Within r²SCAN on r²SCAN+rVV10 geometries, a surface Co atom (bonded to H and 7 Si; 0.5 Å below the adsorbate-free surface's top heavy atom; one of 2 alike) beside reacted trisilylamine (split into H7NSi3 (on Co and Si), H (on Co) and H (on Co and Si)) on bare CoSi2(111), ending in a Si-Co-Si trilayer (coverage 0.91 per nm²) (remark: other products may be lower) is found to have a ground-state partial charge on Co from Bader analysis of -0.92 e and a q_Bader(Co) with the core hole (hole charge included) of -0.66 e. Within r²SCAN+rVV10, single Co atom on freestanding monolayer h-BN with one B vacancy (where it lands) is found to have a q_Bader(Co) of 1.08 e, a Hirshfeld-partitioned spin magnetization on Co of 0.00 μ_B, a total magnetization of 0 μ_B and a minimum Co–N distance of 1.75 Å. Within DFT (r2SCAN), Co at an interstitial site in Nb4N3 in I4/mmm is found to have a Co Bader charge of -1.24 e, a Co site moment, m(Co) of 0.0 μ_B, an Ω_rel of 10.3 Å³ and a minimum Co-Nb distance of 2.22 Å. Within r²SCAN on r²SCAN+rVV10 geometries, a surface Co atom (bonded to 9 Co, and to Al of the adsorbate; level with the adsorbate-free surface's top heavy atom; one of 3 alike) beside reacted AlMe3 (split into CH3Al (on Co) and 2 × CH3 (on Co)) on pristine Co(0001) (coverage 1.19 per nm²) (remark: other products may be lower) is found to have a ground-state partial charge on Co from Bader analysis of -0.38 e, a q_Bader(Co) with the core hole (hole charge included) of -0.37 e, a Co local magnetic moment (spin part, ground state) of 1.71 μ_B and a spin moment on the cobalt atom in the core-hole final state of 0.39 μ_B. Within DFT (r2SCAN), a single Co atom inserted into an amorphous SiN:H network with 20 at.% H (charge +1, mean over cells) (remark: the glass is a bond-switching model) is found to have a Bader net charge qB of Co at the initial site of the migration path of 0.70 e, a net spin moment at the start of migration of 2 μ_B, a first-neighbor distance of Co at the starting point of the migration path of 1.70 Å and a distortion energy of the amorphous matrix in the initial state of migration of 1.15 eV. Vacancy-mediated migration of Co in NbN in P-6m2 (on Nb's site, paired with a vacancy of Nb) was studied in DFT (r2SCAN), where its q_Bader(Co) at the transition state equals 0.57 e, its Co magnetic moment at the saddle point equals 1.48 μ_B, its defect relaxation volume in the saddle-point configuration equals -4.6 Å³, its minimum Co-N distance at the transition state equals 2.18 Å and its minimum Co-Nb distance at the transition state equals 2.66 Å. A Co atom (bonded to 7 C) of intact adsorbed CoCp(CO)2 on amorphous Al2O3 with 7.2 F per nm² (coverage 0.90 per nm²) was studied in r²SCAN on r²SCAN+rVV10 geometries (remark: one small patch, and a learned potential made the glass; the surface is metastable, as it has a lower form; a bond of the surface opens), where its ground-state partial charge on Co from Bader analysis equals 0.60 e, its q_Bader(Co) with the core hole (hole charge included) equals 0.48 e and its extra electrons in the adsorbate's Bader volumes with the core hole relative to the ground state (overestimate of charge transfer) equals 0.06. Within DFT (r2SCAN), an interstitial Co impurity in hydrogenated silicon carbonitride dielectric (amorphous SiCN:H, [H] = 39 at.%) (charge +3, mean over cells' lowest sites) (remark: the glass is a bond-switching model; charge or spin leaves the guest in some cells) is found to have a q_Bader(Co) of 1.09 e and a total magnetization of 2 μ_B. single Co atom on freestanding pristine monolayer 1H-TaS2 (where it lands) was studied in rev-vdW-DF2, where its q_Bader(Co) equals 0.15 e, its Hirshfeld-partitioned spin magnetization on Co equals 0.87 μ_B, its total magnetization equals 2.39 μ_B, its minimum Co–S distance equals 2.11 Å and its minimum Co–Ta distance equals 2.59 Å. Within DFT (r2SCAN), cobalt interstitial in amorphous HfO2 (charge +1, mean over cells' lowest sites) (remark: a learned potential made the glass) is found to have a q_Bader(Co) of 0.82 e and a total magnetization of 2 μ_B. cobalt interstitial in amorphous Al2O3 (charge 0, mean over cells) was studied in DFT (r2SCAN) (remark: a learned potential made the glass), where its Bader net charge qB of Co at the initial site of the migration path equals 0.07 e, its net spin moment at the start of migration equals 1.5 μ_B, its first-neighbor distance of Co at the starting point of the migration path equals 1.92 Å and its distortion energy of the amorphous matrix in the initial state of migration equals 2.36 eV. Within DFT (r2SCAN), Co on the B site in TaB2 in P6/mmm is found to have a Co Bader charge of -0.93 e, a Co site moment, m(Co) of 0.0 μ_B, an Ω_rel of 6.8 Å³ and a minimum Co-B distance of 1.88 Å.